DFT results

| Compound | Symmetry | System | Theory | Remark | Result | lab value |
|---|---|---|---|---|---|---|
| NiCoFe | P3m1 | (11-20) facet, 8.0 Å thin film | PBE | - | surface energy per unit area 2.12 J/m² | - |
| InMo3Se3 | P63/m | (0001) facet, 6.7 Å thin film | CHGNet 0.3.0 (machine-learned potential) | - | surface energy per unit area 0.58 J/m² | - |
| SnSiO4 | Cmmm | - | PBEsol | - | a-axis lattice constant 6.271 angstrom; unit-cell parameter b 6.433 angstrom; length of lattice vector c 2.953 angstrom | - |
| Cr6Cu2CN | Fm-3m | - | MACE-MPA-0 (machine-learned potential) | - | arithmetic mean of the Voigt and Reuss shear moduli 96.77 GPa; Hill-averaged Young's modulus 250.3 GPa; max. Γ phonon freq. (computed cell) 643.1 1/cm; Poisson's ratio νH in the Hill approximation 0.293; polycrystalline longitudinal elastic wave velocity vl 6.837 km/s; polycrystalline transverse sound velocity 3.698 km/s | - |
| SrLaGaO4 | Imm2 | neutral Sr vacancy, under -1.5% of biaxial strain in the (100) plane, 35-atom cell | PBEsol | - | average outward displacement of the defect's nearest neighbors 0.125 angstrom; largest atomic shift in the host crystal 0.195 angstrom | - |
| orthorhombic ZnGeN2 | Pna21 | (010) surface, 9.7 Å film | PET-OMat-S+D3(BJ) (machine-learned potential) | - | surface energy per unit area 2.00 J/m² | - |
| Ti4HfN5 | Immm | (001) facet, 22.7 Å thin film | PBEsol | - | mean NN distance 2.079 angstrom; z_max − z_min of the slab's atomic positions 21.12 angstrom; minimum interatomic distance 1.986 angstrom | - |
| Bi4Sb4Se3STe8 | - | sheet | PBEsol | - | ΔHf -0.17 eV/atom | - |
| 1T-hafnium diselenide | P-3m1 | two-dimensional crystal, thickness 1 layer | LDA | - | cleavage energy Ecl 0.31 J/m² | - |
| NiCu4 | R-3m | (10-11) surface, 4.3 Å film | PBE | - | work function 4.64 eV | - |
| Sn3GeSi8 | P1 | - | PBEsol | doubtful: the gap is so narrow that the bands may be inverted | effective mass of electrons 0.26 mₑ | - |
| Ti3SrBa2O9 | P4mm | neutral Li interstitial defect, 30 atoms per supercell | LDA | - | largest atomic shift in the host crystal 0.332 angstrom | - |
| cuprite-type silver oxide | - | - | LDA | doubtful: it includes the strain energy of another functional's geometry | ΔHf -0.05 eV/atom | formation enthalpy = -31 kJ/mol (cubic, 298 K) |
| InSc4N5 | Immm | (010) facet, 4.5 Å thin film | r2SCAN | - | ionisation energy 3.95 eV | - |
| CaMg3F8 | Pm-3m | - | r2SCAN | - | V/N 10.8 Å^3/atom | - |
| C40 NbSi2 | P6222 | (0001) surface, 8.8 Å film | r2SCAN | - | work function 4.01 eV | NbSi2 (P6222): work function = 4.18 eV (298 K) |
| tantalum nitride | P63/mmc | - | PBE | - | density of states N(E) averaged over approximately EF ± 0.2 eV 0.259 states/eV per atom; mean magnitude of the group velocity on the Fermi surface 4.791 10⁵ m/s | - |
| GeSi3O8 | Cmmm | neutral He interstitial defect, pure-element reservoirs, 24-atom supercell | LDA | doubtful: it includes the strain energy of another functional's geometry | defect formation energy 2.67 eV | - |
| Zn2Hg2CdTe5 | Imm2 | - | Stillinger-Weber (force field) | - | polycrystalline transverse sound velocity 1.639 km/s; Debye temperature derived from elastic moduli 173.3 K | - |
| Al2Ga2P3Sb | R3m | Sb-site Te, sublattice concentration 1/4 | PBE+D3(BJ) | doubtful: it includes the strain energy of another functional's geometry | ΔE_sub -0.05 eV | - |
| Y4Bi3Sb | Pm-3m | neutral Bi-on-Sb antisite, 32-atom cell, from the pure elements | r2SCAN | - | defect formation energy 0.51 eV | - |
| Mn4ZnCaSe8 | F-43m | - | MACE-MPA-0 (machine-learned potential) | not the ground state; doubtful: the cell and its end members may not have kept one structure | mixing enthalpy with respect to Fd-3m ZnMn2Se4 and Fd-3m CaMn2Se4 23.92 meV per atom | - |
| Pb4S2SeTe | P2/m | neutral Pb antisite on the S site (site 1 of 2), 32 atoms per supercell | LDA | doubtful: the moment doesn't fit the electron count, so bands are partly filled on this k-mesh | M_tot per cell 1.133 Bohr magnetons; maximum spin magnetic moment on a single atom 0.312 Bohr magnetons | - |
| sodium manganese dioxide | P-1 | neutral Li interstitial defect, pure-element reservoirs, 24-atom supercell | PBEsol | - | defect formation energy 1.25 eV | - |